Simulation summary

Task: estimate the HSE06 result for an O vacancy near the interface of SiO₂ on Si₀.₇₅Ge₀.₂₅(001) strained to Si (at a depth of 4.5 Å in amorphous SiO₂ from interface 2, 2-fold coordinated by Si) (remark: one site in one model; one charge is only metastable; this method missed its lab check; includes rebonding).
Answer: mass-weighted displacement ΔQ between the charge states (+1/0) 14.5 amu^½ Å

Task: estimate the r²SCAN result for Ni migration by the vacancy mechanism in ZrN in Fm-3m (on Zr's site, paired with a vacancy of Zr) (remark: not checked against measurements).
Answer: solute-vacancy binding energy (positive if they attract) 0.01 eV

Q: What does r²SCAN+rVV10//rev-vdW-DF2 give for Al(CH₃CH(CH₂)CH₃)2Cl* → Al(CH₃CH(CH₂)CH₃)Cl* + CH₃CH(CH₂)CH₃* on the Al-terminated RuAl(100) surface (remark: this method puts whole depositions too far uphill)?
A: The reaction energy (each species adsorbed separately) is 0.51 eV.

Q: What does HSE06-D3(BJ)//r²SCAN+rVV10 give for tetrakis(dimethylamido)zirconium adsorbed on a full inhibitor layer of (dimethylamino)trimethylsilane (bound by SiMe3(NMe2) + H* → SiC3H9* + C2H7N; 2.8 per nm²) on amorphous SiO₂ surface bearing 4.1 OH groups per nm² (1.45 nm² surface unit cell) (remark: not checked against measurements; one patch of a glass that a learned potential made; the slab has a lower form)?
A: The molecular adsorption energy (negative if bound) is -0.77 eV.

Q: What does RPBE//r²SCAN+rVV10 give for the reaction AsH3(g) → AsH2* + H* (dissociative adsorption) at the two atoms of one dimer (bare Si and bare Si) on clean Si(001)-(2×1) with a single subsurface Ge dopant atom just under the site (surface cell area 2.36 nm²) (remark: r2SCAN+rVV10 missed its lab check on barriers)?
A: The activation barrier (from the adsorbed state) is 0.54 eV, the transition-state energy (relative to the separated reactants) is 0.09 eV and the reverse barrier is 1.97 eV.

Q: What does ωB97M-V//r²SCAN+rVV10 give for the reaction [C2H3O2]* + MoO2Cl2 → Cl* + [C2H3O2]MoO2Cl* at a full inhibitor layer of acetic acid (bound by AcOH + OH* → C2H3O2* + H2O; 3.9 per nm²) on amorphous Ta₂O₅ surface bearing 4.7 OH groups per nm² (1.27 nm² surface unit cell) (remark: not checked against measurements; in the adsorbed product the ligand only bridges to the surface; one patch of a glass that a learned potential made; the reference layer relaxed to a lower form; the slab has a lower form)?
A: The reaction energy (from the separated reactants to the adsorbed products) is -1.02 eV.

Q: What does r²SCAN give for a free-standing 1.07 nm thick (111) film of NiAl in Pm-3m (13 atomic layers, both faces Al-terminated, with 7.1 O atoms/nm² adsorbed in an ordered layer on the top face, 300 K, current along [1-21]) (remark: not checked against measurements)?
A: The ballistic conductance per width (Fermi level shifted by -0.2 eV) is 6.72 G₀/nm, the ballistic conductance per width (Fermi level shifted by -0.1 eV) is 7.39 G₀/nm, the ballistic conductance per width (Fermi level shifted by +0.1 eV) is 6.60 G₀/nm and the ballistic conductance per width (Fermi level shifted by +0.2 eV) is 6.79 G₀/nm.

Q: What does harmonic transition-state theory on rev-vdW-DF2 give for Al(CH₂CHCH₂)I₂(ads) → AlI₂(ads) + CH₂CHCH₂(ads) on mixed-terminated (Al/Ir) IrAl(110) (remark: this method missed its lab check on barriers)?
A: The log10 of the forward rate constant in s⁻¹ (200 °C) is 2.8, the log10 of the forward rate constant in s⁻¹ (300 °C) is 4.7, the log10 of the forward rate constant in s⁻¹ (400 °C) is 6.0, the log10 of the backward rate constant in s⁻¹ (300 °C, per site at unit coverages) is 4.6 and the log10 of the reaction probability per collision from the gas (300 °C) is 0.0.

Q: What does HSE06 on r²SCAN+rVV10 geometries give for wurtzite GaN containing 33.3 at.% lanthanum relative to total cations (fully relaxed, single Ga₃₂La₁₆N₄₈ SQS) (remark: this method missed its lab check)?
A: The computed band gap (counting any defect levels) is 2.3 eV.

Task: estimate the B2GP-PLYP-D3(BJ)//ωB97X-D3(BJ) result for gaseous i-Si4H10 (name: isotetrasilane) (remark: not checked against measurements).
Answer: adiabatic electron affinity -0.08 eV and anion vertical detachment energy 1.08 eV

Task: estimate the DD-r²SCAN result for Se on C's site in 4H-SiC in P63mc (in its lowest form at each charge) (remark: its two charges lie on unlike sites or axes; not checked against measurements).
Answer: transition level above valence band (+2/+1) 2.56 eV, pressure coefficient of the transition level's height above the valence band (+2/+1) 5 meV/GPa and pressure coefficient of the transition level's depth below the conduction band (+2/+1) -2 meV/GPa

Q: What does PBE0-D3(BJ)//ωB97X-D3(BJ) give for the gas-phase dissociation ClCN → CCl + N (parent molecule: cyanogen chloride) (remark: not checked against measurements)?
A: The bond dissociation energy at 0 K is 7.88 eV.

Task: estimate the scalar-relativistic MP2 result for a neutral Ni atom interacting with a neutral Au atom in vacuum (lowest-energy state found, with respect to the isolated atoms) (remark: not checked against measurements).
Answer: interaction energy (1.5 Å apart) 15.03 eV, interaction energy (1.6 Å apart) 8.449 eV, interaction energy (1.8 Å apart) 1.296 eV, interaction energy (2 Å apart) -1.552 eV and interaction energy (2.2 Å apart) -2.469 eV

Q: What does rev-vdW-DF2 give for Fe_3/ML-WSe₂ (ML = monolayer) (best structure from the search, no reaction with the substrate) (remark: the same calculation in r2SCAN+rVV10 missed its lab check; rests on an intact structure that is metastable against reacting with the surface; a cluster changed between flat and heaped in this method; the flat form isn't level)?
A: The energy to detach one atom as an isolated adatom is 1.76 eV.

Q: What does r²SCAN with semicore states give for an In atom (bonded to 6 O at 2.08 to 2.36 Å) in underdense amorphous InGaZnO₄ of density 5.53 g/cm³ (quenched sample no. 8, free of defects) (remark: such values missed their lab check, which had only other elements; a learned potential made the glass)?
A: The quadrupole coupling C_Q of ¹¹⁵In is -165 MHz.

Q: What does r²SCAN give for an extra Co atom in hydrogenated amorphous silicon carbonitride (SiCN:H) with 39% H (charge -1, mean over cells' lowest sites) (remark: the glass is a bond-switching model)?
A: The Bader charge of Co is 0.03 e and the net spin moment is 0.5 μB.